Simulation summary

At the PBE+D3(BJ) level, MoSTe (P-3m1) ((0001) biaxial strain, ε = +1.6%) shows a total energy per atom referenced to zero strain of 6.366 meV atom⁻¹ and a half-trace of the in-plane stress tensor (compression negative) of 3.159 GPa. According to PET-MAD-S 1.6 (machine-learned potential), ordered Cd0.5Zn0.5Cl2 (I-4) (under biaxial strain of -1.5% in the (100) plane, other dimensions fixed) has a total energy per atom referenced to zero strain of 0.892 meV atom⁻¹ and a half-trace of the in-plane stress tensor (compression negative) of -0.359 GPa. According to MEAM (force field), MnFeNi6 (P4/mmm) (-1.2% biaxial strain in the (001) plane) has a total energy per atom referenced to zero strain of 2.593 meV atom⁻¹ and a half-trace of the in-plane stress tensor (compression negative) of -3.131 GPa. According to PBEsol, LuF3 (P-3c1) (+2.4% uniaxial strain along [0001]) (remark: doubtful) has a total energy per atom referenced to zero strain of 3.628 meV atom⁻¹. According to MACE-MPA-0 (machine-learned potential), La4MnFe3Si4 (P-4m2) ((110) biaxial strain, ε = +1.5%) has a total energy per atom referenced to zero strain of 3.087 meV atom⁻¹ and a half-trace of the in-plane stress tensor (compression negative) of 1.601 GPa. At the SevenNet-l3i5 (machine-learned potential) level, BaFe2HfO6 (R3) ((10-10) biaxial strain, ε = -1%) shows a total energy per atom referenced to zero strain of 1.533 meV atom⁻¹ and a half-trace of the in-plane stress tensor (compression negative) of -1.985 GPa. According to PET-MAD-S 1.6 (machine-learned potential), Zn5SSe2Te2 (R3m) (uniaxial strain ∥ [11-20]: +2.4%, transverse dimensions constant) has a total energy per atom referenced to zero strain of 4.119 meV atom⁻¹ and a uniaxial stress σ (positive in tension) of 2.217 GPa. According to LDA, 1T-HfSe2 (P-3m1) (-1.6% uniaxial strain along [11-20]) has a total energy per atom referenced to zero strain of 2.319 meV atom⁻¹ and a uniaxial stress σ (positive in tension) of -1.845 GPa. According to EAM (force field), W4Ag3 (Fmm2) (-3% axial strain in the [001] direction) has a total energy per atom referenced to zero strain of 11.71 meV atom⁻¹ and a uniaxial stress σ (positive in tension) of -7.439 GPa. According to SevenNet-l3i5 (machine-learned potential), ordered PtGe0.375Si0.625 (Pm) ((001) biaxial strain, ε = +0.5%) has a total energy per atom referenced to zero strain of 0.288 meV atom⁻¹ and a half-trace of the in-plane stress tensor (compression negative) of 0.583 GPa. According to PET-OMat-S (machine-learned potential), a two-dimensional crystal of PdNb2S3Se3 (+2.4% equibiaxial in-plane strain) has a total energy per atom referenced to zero strain of 10.98 meV atom⁻¹ and a mean normal membrane stress (tension positive) of 2.068 N/m. According to PBE, ordered Ge0.375Si0.625 (P3m1) ((0001) biaxial strain, ε = -3%) has a total energy per atom referenced to zero strain of 25.63 meV atom⁻¹ and a half-trace of the in-plane stress tensor (compression negative) of -6.626 GPa. At the PET-MAD-S 1.6 (machine-learned potential) level, marcasite-type CuSe2 (under biaxial strain of +1.6% in the (001) plane, other dimensions fixed) shows a total energy per atom referenced to zero strain of 5.175 meV atom⁻¹ and a half-trace of the in-plane stress tensor (compression negative) of 2.519 GPa. According to PBE+D3(BJ), t-Se (uniaxial strain ∥ [11-20]: +1.6%, transverse dimensions constant) has a total energy per atom referenced to zero strain of 0.553 meV atom⁻¹ and a uniaxial stress σ (positive in tension) of 0.518 GPa. At the GFN1-xTB (tight binding) level, 4H-Ge (P63/mmc) ((0001) biaxial strain, ε = +4.5%) shows a total energy per atom referenced to zero strain of 36.48 meV atom⁻¹ and a half-trace of the in-plane stress tensor (compression negative) of 4.827 GPa. At the MACE-MPA-0 (machine-learned potential) level, ordered Mg0.5Cd0.5S (R3m) ((10-10) biaxial strain, ε = -1.5%) shows a total energy per atom referenced to zero strain of 2.514 meV atom⁻¹ and a half-trace of the in-plane stress tensor (compression negative) of -1.081 GPa.